Relaxed structures from a DFT study of La on Zr's site next to a vacancy of O in ZrO2 (P21/c)

They can include metastable forms and reference structures, such as a clean host or a free molecule. Learned potentials proposed many of the starting structures, and made any amorphous part.

A periodic cell (LaO191Zr95, net moment 1 μB), relaxed in r2SCAN:
287
Lattice="12.0494 0 -10.5175 -14.5882 -5.2251 -5.2588 -8.5635 10.4501 -10.5175" pbc="T T T"
Zr -10.203 5.45 -24.758
O -6.634 6.574 -23.764
O -11.295 3.886 -23.544
O -9.461 6.098 -22.839
O -4.303 6.093 -22.825
Zr -12.874 5.005 -22.553
Zr -7.73 5.012 -22.552
Zr -5.487 7.617 -22.132
O -8.91 3.479 -21.855
O -7.063 1.288 -21.151
O -7.066 6.498 -21.145
O -1.913 6.499 -21.146
O -11.738 3.952 -20.916
O -6.587 3.965 -20.911
O -1.432 9.179 -20.906
O -9.889 1.737 -20.214
O -4.729 1.742 -20.213
O -9.896 6.972 -20.218
O -4.739 6.967 -20.213
O 0.419 6.966 -20.212
Zr -13.316 2.832 -19.931
Zr -8.161 2.841 -19.928
Zr -3.002 2.839 -19.929
Zr -3.011 8.064 -19.927
Zr 2.15 8.065 -19.929
Zr -5.915 0.231 -19.504
Zr -16.228 5.439 -19.51
Zr -5.926 5.45 -19.503
Zr -11.091 5.463 -19.499
Zr -0.782 5.455 -19.514
O -14.497 4.347 -19.232
O -9.354 4.362 -19.227
O -4.193 4.353 -19.216
O 0.968 9.581 -19.222
O -7.501 1.34 -18.527
O -2.329 1.347 -18.52
O -12.686 6.568 -18.513
O -7.503 6.573 -18.52
O -2.352 6.572 -18.517
O 2.805 6.583 -18.518
O -7.015 -1.349 -18.297
O -17.332 3.866 -18.292
O -12.174 3.879 -18.29
O -7.028 3.882 -18.286
O -1.862 3.884 -18.29
O -1.87 9.105 -18.286
O -10.314 0.868 -17.61
O -5.173 0.876 -17.577
O 0.013 0.888 -17.595
O -15.515 6.034 -17.578
O -10.342 6.118 -17.591
O -5.175 6.097 -17.583
O -0.028 6.1 -17.591
O 5.116 6.07 -17.566
Zr -8.588 -0.231 -17.317
Zr -3.44 -0.221 -17.303
Zr -18.902 4.996 -17.301
Zr -13.749 5.005 -17.302
Zr -8.616 5.018 -17.307
Zr -3.445 5.004 -17.3
Zr 1.69 5.031 -17.314
Zr -11.512 2.391 -16.885
Zr -6.364 2.397 -16.877
Zr -1.201 2.393 -16.883
Zr -6.362 7.619 -16.878
Zr -1.214 7.625 -16.873
Zr 3.946 7.621 -16.874
Zr -11.551 7.662 -16.883
O -4.623 -1.742 -16.594
O -14.928 3.472 -16.594
O -9.784 3.484 -16.6
O -4.629 3.483 -16.591
O 0.541 3.487 -16.596
O -4.631 8.711 -16.587
O 0.531 8.697 -16.598
O -2.778 -3.954 -15.881
O -13.087 1.261 -15.898
O -7.934 1.257 -15.904
O -2.777 1.27 -15.895
O 2.385 1.275 -15.89
O -13.086 6.473 -15.881
O -7.934 6.491 -15.895
O -2.787 6.491 -15.888
O 2.372 6.477 -15.887
O -7.452 -1.272 -15.673
O -2.298 -1.267 -15.664
O -17.757 3.946 -15.655
O -12.601 3.945 -15.661
O 2.881 3.932 -15.669
O -7.46 3.956 -15.66
O -2.297 3.954 -15.664
O -7.455 9.18 -15.659
O -2.302 9.174 -15.66
O 4.864 1.506 -15.23
O -0.457 -3.474 -14.95
O -15.909 1.735 -14.965
O -10.754 1.725 -14.977
O -0.453 1.738 -14.966
O -10.749 6.952 -14.964
O -5.613 6.966 -14.952
O -0.457 6.959 -14.961
O -5.613 -3.476 -14.946
O -5.621 1.753 -14.944
O -15.945 6.919 -14.916
Zr -9.024 -2.403 -14.689
Zr -3.877 -2.391 -14.671
Zr 1.279 -2.399 -14.665
Zr -19.337 2.836 -14.667
Zr -14.186 2.836 -14.676
Zr -9.029 2.826 -14.68
Zr -3.878 2.831 -14.673
Zr 1.259 2.828 -14.669
Zr 6.468 2.808 -14.694
Zr -9.034 8.048 -14.679
Zr -3.881 8.054 -14.67
Zr -11.955 0.218 -14.267
Zr -6.796 0.214 -14.254
Zr -1.645 0.215 -14.251
Zr 3.53 0.205 -14.268
Zr -11.935 5.443 -14.256
Zr -6.792 5.441 -14.252
Zr -1.647 5.444 -14.251
Zr -17.115 5.427 -14.23
Zr 3.518 5.449 -14.246
O -10.232 -0.893 -13.976
O -5.055 -0.853 -13.979
O 0.095 -0.87 -13.971
O -10.211 4.34 -13.962
O 5.22 4.291 -13.999
O -20.515 4.368 -13.965
O -5.057 4.359 -13.969
O 0.088 4.351 -13.97
O -5.065 9.576 -13.965
O -15.377 4.333 -13.945
O -3.224 -3.878 -13.254
O -13.52 1.347 -13.271
O -8.371 1.341 -13.278
O -3.221 1.34 -13.266
O 1.951 1.34 -13.278
O -13.514 6.552 -13.25
O -8.366 6.564 -13.264
O -3.223 6.56 -13.259
O 1.938 6.567 -13.263
O 7.094 1.34 -13.249
O -7.892 -1.354 -13.057
O -13.043 -1.339 -13.041
O -2.733 -1.344 -13.041
O 2.427 -1.339 -13.035
O -18.205 3.881 -13.016
O -13.037 3.878 -13.03
O -7.884 3.873 -13.03
O -2.737 3.875 -13.035
O 2.412 3.879 -13.042
O -7.872 9.101 -13.024
O -11.199 0.881 -12.351
O 4.314 0.945 -12.425
O -6.055 -4.382 -12.322
O -6.071 0.847 -12.299
O -16.334 0.897 -12.335
O -0.885 0.878 -12.344
O 9.432 0.872 -12.312
O -11.185 6.103 -12.333
O -6.049 6.085 -12.317
O -0.893 6.094 -12.335
Zr -14.599 -0.196 -12.052
Zr -9.486 -0.234 -12.085
Zr -9.458 5.014 -12.051
Zr -4.316 -0.223 -12.045
Zr 0.838 -0.223 -12.05
Zr 6.005 -0.224 -12.049
Zr -14.618 5.003 -12.04
Zr -4.309 5.006 -12.045
Zr 0.835 5.004 -12.048
Zr -7.223 -2.848 -11.634
Zr -2.088 -2.827 -11.614
Zr -17.535 2.398 -11.614
Zr -12.376 2.4 -11.628
Zr -7.227 2.4 -11.623
Zr -2.081 2.383 -11.62
Zr 3.078 2.392 -11.632
Zr 8.235 2.391 -11.618
Zr -12.376 7.618 -11.614
Zr -7.224 7.619 -11.62
Zr -2.076 7.615 -11.617
O -5.482 -1.781 -11.384
O -5.493 3.465 -11.352
O -10.67 -1.738 -11.342
O -0.349 -1.738 -11.34
O 4.789 -1.708 -11.319
O -15.805 3.492 -11.319
O -10.65 3.498 -11.331
O -0.35 3.488 -11.341
O 4.802 3.499 -11.335
O -10.645 8.712 -11.327
O -5.493 8.7 -11.335
O -8.832 1.273 -10.669
O -8.816 -3.965 -10.638
O -3.66 -3.957 -10.624
O -13.943 1.283 -10.633
O -3.663 1.269 -10.64
O 1.507 1.269 -10.649
O 6.658 1.265 -10.633
O -8.803 6.496 -10.632
O -3.657 6.492 -10.627
O -8.361 -1.291 -10.461
O -13.444 -1.251 -10.404
O -3.179 -1.259 -10.425
O 1.976 -1.267 -10.404
O -13.474 3.962 -10.402
O -8.321 3.963 -10.406
O -3.17 3.961 -10.405
O 1.98 3.951 -10.413
O -8.319 9.186 -10.397
O -11.634 -3.483 -9.696
O -6.496 -3.487 -9.701
O -11.609 1.74 -9.706
O -1.317 1.73 -9.719
O 3.846 1.708 -9.737
O -6.491 6.992 -9.682
O -6.516 1.776 -9.624
Zr -15.015 -2.382 -9.399
Zr -9.912 -2.416 -9.426
Zr -4.765 -2.364 -9.409
Zr 0.397 -2.387 -9.414
Zr 0.395 2.831 -9.424
Zr -9.903 2.858 -9.429
Zr -4.743 2.859 -9.416
Zr -7.742 0.186 -9.12
Zr -12.801 0.228 -8.993
Zr -2.524 0.216 -8.981
Zr 2.638 0.219 -8.995
Zr 7.796 0.214 -8.99
Zr -7.66 5.459 -8.995
Zr -2.512 5.451 -8.985
O -6.023 -0.853 -8.85
O -16.232 -0.867 -8.696
O -11.055 -0.855 -8.71
O -0.773 -0.863 -8.707
O 4.363 -0.88 -8.694
O -0.785 4.349 -8.701
O -11.097 4.359 -8.711
O -5.909 4.404 -8.735
O -9.256 -3.89 -8.009
O 1.069 1.348 -8.015
O 6.217 1.338 -8.009
O -9.151 1.37 -7.984
O -3.99 1.465 -8.033
O -4.092 6.582 -7.995
O -3.589 -1.357 -7.827
O -13.891 -1.334 -7.765
O -8.74 -1.338 -7.782
O 1.549 -1.344 -7.771
O -8.777 3.918 -7.791
O -3.59 3.94 -7.756
O -12.063 -4.358 -7.062
O -1.735 0.889 -7.072
O 3.393 0.881 -7.08
Zr -10.328 -0.236 -6.786
Zr -0.03 -0.221 -6.782
Zr 5.115 -0.222 -6.785
Zr -5.177 5.016 -6.789
La -5.391 -0.03 -6.707
Zr -13.248 -2.835 -6.355
Zr -2.871 2.433 -6.356
Zr 2.2 2.396 -6.372
Zr -8.179 2.462 -6.378
Zr -8.118 -2.878 -6.344
O -6.319 3.361 -6.189
O -11.512 -1.741 -6.081
O -1.226 -1.729 -6.072
O -1.182 3.527 -6.055
O -6.403 -1.919 -6.034
O -9.707 -3.977 -5.357
O 0.648 1.272 -5.376
O -4.343 1.41 -5.243
O -9.195 -1.276 -5.147
O -4.063 4.003 -5.138
O -4.016 -1.304 -5.046
O -2.074 1.713 -4.433
Zr -5.625 -2.433 -4.136
Zr -3.337 0.223 -3.712
Zr 1.771 0.213 -3.729
O -6.811 -0.913 -3.434
O -1.624 -0.881 -3.423
O 0.216 1.347 -2.728
O -4.482 -1.344 -2.473
Zr -0.883 -0.224 -1.514

A periodic cell (LaO191Zr95, charge -1), relaxed in r2SCAN:
287
Lattice="12.0494 0 -10.5175 -14.5882 -5.2251 -5.2588 -8.5635 10.4501 -10.5175" pbc="T T T"
Zr -10.203 5.452 -24.758
O -6.634 6.572 -23.764
O -11.297 3.887 -23.544
O -9.46 6.102 -22.84
O -4.307 6.087 -22.821
Zr -12.877 5.01 -22.551
Zr -7.729 5.014 -22.552
Zr -5.485 7.618 -22.134
O -8.91 3.485 -21.854
O -7.067 1.291 -21.15
O -7.065 6.499 -21.145
O -1.911 6.498 -21.145
O -11.737 3.962 -20.916
O -6.587 3.967 -20.911
O -1.432 9.181 -20.901
O -9.893 1.746 -20.214
O -4.733 1.744 -20.212
O -9.892 6.974 -20.219
O -4.738 6.969 -20.212
O 0.419 6.969 -20.209
Zr -13.31 2.832 -19.933
Zr -8.165 2.842 -19.929
Zr -3.001 2.837 -19.93
Zr -3.007 8.061 -19.927
Zr 2.151 8.064 -19.927
Zr -5.917 0.231 -19.504
Zr -16.227 5.435 -19.51
Zr -11.094 5.468 -19.498
Zr -5.925 5.45 -19.504
Zr -0.773 5.451 -19.506
O -14.494 4.344 -19.231
O -9.354 4.368 -19.227
O -4.193 4.353 -19.218
O 0.968 9.583 -19.22
O -7.501 1.345 -18.525
O -2.337 1.345 -18.522
O -12.69 6.566 -18.509
O -7.501 6.574 -18.52
O -2.348 6.57 -18.516
O 2.807 6.579 -18.52
O -7.015 -1.346 -18.293
O -17.331 3.856 -18.291
O -12.17 3.877 -18.29
O -7.029 3.884 -18.287
O -1.864 3.882 -18.291
O -1.868 9.103 -18.284
O -10.321 0.865 -17.598
O -5.173 0.876 -17.576
O 0.001 0.874 -17.594
O -15.52 6.02 -17.572
O -10.342 6.121 -17.59
O -5.173 6.097 -17.584
O -0.021 6.096 -17.585
O 5.117 6.075 -17.567
Zr -8.594 -0.227 -17.318
Zr -3.44 -0.221 -17.304
Zr -18.897 4.993 -17.303
Zr -13.749 5.003 -17.302
Zr -8.618 5.019 -17.309
Zr -3.442 5.002 -17.301
Zr 1.714 5.011 -17.302
Zr -11.513 2.387 -16.885
Zr -6.365 2.398 -16.879
Zr -1.197 2.385 -16.885
Zr -6.36 7.618 -16.878
Zr -1.205 7.616 -16.874
Zr 3.946 7.622 -16.876
Zr -11.555 7.666 -16.88
O -4.623 -1.742 -16.593
O -14.926 3.465 -16.595
O -9.784 3.483 -16.602
O -4.63 3.484 -16.593
O 0.528 3.487 -16.602
O -4.629 8.709 -16.589
O 0.529 8.702 -16.596
O -2.776 -3.953 -15.881
O -13.086 1.258 -15.897
O -7.935 1.26 -15.904
O -2.78 1.27 -15.894
O 2.397 1.275 -15.907
O -13.084 6.467 -15.877
O -7.932 6.492 -15.895
O -2.783 6.487 -15.889
O 2.371 6.502 -15.896
O -7.453 -1.271 -15.67
O -2.297 -1.266 -15.664
O -17.756 3.942 -15.655
O -12.602 3.943 -15.661
O -7.46 3.957 -15.663
O -2.299 3.952 -15.663
O 2.839 3.972 -15.651
O -7.452 9.178 -15.659
O -2.3 9.168 -15.658
O 4.85 1.555 -15.173
O -0.455 -3.477 -14.951
O -15.91 1.731 -14.963
O -10.757 1.73 -14.971
O -0.446 1.734 -14.973
O -10.745 6.949 -14.963
O -5.61 6.962 -14.956
O -0.454 6.958 -14.958
O -5.612 -3.476 -14.946
O -5.62 1.753 -14.948
O -15.951 6.924 -14.905
Zr -9.025 -2.4 -14.683
Zr -3.875 -2.389 -14.672
Zr 1.282 -2.397 -14.668
Zr -19.34 2.834 -14.667
Zr -14.186 2.834 -14.676
Zr -9.03 2.828 -14.681
Zr -3.877 2.83 -14.674
Zr 1.283 2.838 -14.685
Zr 6.46 2.816 -14.693
Zr -9.034 8.05 -14.678
Zr -3.876 8.049 -14.67
Zr -11.951 0.216 -14.263
Zr -6.795 0.216 -14.256
Zr -1.637 0.221 -14.255
Zr 3.536 0.212 -14.283
Zr -11.936 5.443 -14.256
Zr -6.792 5.44 -14.254
Zr -1.641 5.438 -14.25
Zr 3.51 5.444 -14.258
Zr -17.115 5.426 -14.231
O -10.226 -0.888 -13.974
O -5.054 -0.854 -13.981
O 0.094 -0.874 -13.969
O -10.211 4.344 -13.967
O 0.086 4.342 -13.964
O 5.228 4.316 -13.997
O -20.517 4.366 -13.964
O -5.057 4.358 -13.972
O -5.065 9.566 -13.964
O -15.377 4.333 -13.947
O -3.223 -3.877 -13.254
O -13.522 1.345 -13.273
O -8.37 1.342 -13.281
O -3.217 1.34 -13.267
O 1.957 1.34 -13.289
O -8.365 6.564 -13.265
O -3.22 6.555 -13.261
O 1.935 6.565 -13.265
O 7.093 1.341 -13.239
O -13.516 6.551 -13.248
O -7.889 -1.348 -13.052
O -13.044 -1.34 -13.04
O -2.732 -1.343 -13.042
O 2.428 -1.341 -13.036
O -18.206 3.881 -13.016
O -13.041 3.879 -13.032
O -7.885 3.876 -13.037
O -2.737 3.873 -13.033
O 2.417 3.877 -13.031
O -7.872 9.1 -13.022
O 4.304 0.926 -12.409
O -6.058 -4.378 -12.318
O -16.336 0.895 -12.334
O -11.201 0.877 -12.346
O -6.064 0.853 -12.311
O -0.88 0.881 -12.347
O 9.434 0.875 -12.31
O -11.185 6.108 -12.334
O -6.047 6.088 -12.322
O -0.891 6.09 -12.334
Zr -14.601 -0.2 -12.05
Zr -9.478 -0.231 -12.067
Zr 0.844 -0.222 -12.055
Zr -9.459 5.014 -12.053
Zr -4.316 -0.223 -12.046
Zr 6.005 -0.221 -12.046
Zr -14.618 5.003 -12.039
Zr -4.309 5.003 -12.046
Zr 0.839 4.998 -12.047
Zr -7.23 -2.835 -11.621
Zr -2.088 -2.823 -11.613
Zr -17.537 2.396 -11.615
Zr -12.38 2.397 -11.63
Zr -7.229 2.397 -11.628
Zr -2.079 2.381 -11.618
Zr 3.081 2.388 -11.635
Zr 8.232 2.392 -11.616
Zr -12.376 7.619 -11.611
Zr -7.224 7.617 -11.619
Zr -2.075 7.609 -11.617
O -5.48 -1.78 -11.383
O -5.491 3.47 -11.358
O -10.673 -1.736 -11.344
O -0.346 -1.733 -11.339
O 4.797 -1.719 -11.326
O -15.806 3.49 -11.321
O -10.662 3.505 -11.345
O -0.351 3.489 -11.335
O 4.807 3.492 -11.338
O -10.645 8.714 -11.323
O -5.494 8.699 -11.333
O -8.839 1.289 -10.679
O 1.509 1.268 -10.651
O -8.815 -3.974 -10.636
O -3.657 -3.952 -10.624
O -13.957 1.281 -10.638
O -3.662 1.27 -10.642
O 6.657 1.266 -10.627
O -8.805 6.5 -10.634
O -3.658 6.489 -10.628
O -8.364 -1.297 -10.451
O -13.448 -1.254 -10.406
O -3.177 -1.255 -10.427
O 1.98 -1.266 -10.405
O 1.981 3.949 -10.408
O -13.478 3.964 -10.402
O -8.324 3.971 -10.417
O -3.169 3.959 -10.403
O -8.318 9.187 -10.396
O -11.631 -3.491 -9.7
O -6.496 -3.488 -9.695
O -1.314 1.726 -9.721
O 3.844 1.714 -9.73
O -11.633 1.751 -9.713
O -6.513 1.788 -9.66
O -6.491 6.988 -9.684
Zr -15.016 -2.384 -9.399
Zr -9.9 -2.41 -9.423
Zr -4.77 -2.352 -9.402
Zr 0.399 -2.384 -9.414
Zr 0.396 2.83 -9.422
Zr -9.909 2.857 -9.437
Zr -4.746 2.858 -9.415
Zr -7.73 0.233 -9.069
Zr -12.8 0.226 -8.993
Zr -2.526 0.215 -8.978
Zr 2.641 0.219 -8.995
Zr 7.797 0.218 -8.983
Zr -2.516 5.448 -8.983
Zr -7.665 5.451 -8.993
O -6.012 -0.852 -8.846
O -16.234 -0.868 -8.696
O -11.076 -0.866 -8.716
O -0.769 -0.862 -8.706
O 4.368 -0.878 -8.699
O -0.787 4.345 -8.699
O -11.094 4.361 -8.707
O -5.909 4.404 -8.736
O -9.255 -3.91 -8.011
O 1.073 1.347 -8.015
O 6.216 1.343 -8.004
O -9.266 1.376 -8.035
O -3.985 1.465 -8.033
O -4.09 6.583 -7.997
O -8.776 -1.38 -7.79
O -3.571 -1.365 -7.83
O -13.898 -1.338 -7.765
O 1.553 -1.344 -7.771
O -8.762 3.902 -7.794
O -3.591 3.94 -7.754
O -12.059 -4.36 -7.063
O -1.73 0.891 -7.072
O 3.396 0.877 -7.08
Zr -10.311 -0.234 -6.796
Zr -0.028 -0.22 -6.782
Zr 5.12 -0.224 -6.783
Zr -5.182 5.01 -6.784
La -5.404 -0.023 -6.703
Zr -8.123 2.358 -6.455
Zr -13.241 -2.833 -6.356
Zr -2.876 2.431 -6.352
Zr 2.204 2.395 -6.369
Zr -8.118 -2.877 -6.348
O -6.305 3.366 -6.182
O -11.511 -1.741 -6.079
O -1.224 -1.728 -6.07
O -1.185 3.526 -6.053
O -6.39 -1.947 -6.041
O -9.706 -3.982 -5.358
O 0.648 1.27 -5.377
O -4.341 1.414 -5.23
O -9.195 -1.285 -5.144
O -4.05 4.008 -5.136
O -4.005 -1.315 -5.029
O -2.069 1.706 -4.432
Zr -5.625 -2.435 -4.137
Zr -3.341 0.223 -3.708
Zr 1.776 0.214 -3.73
O -6.799 -0.899 -3.448
O -1.624 -0.882 -3.419
O 0.22 1.345 -2.728
O -4.483 -1.344 -2.465
Zr -0.882 -0.223 -1.514
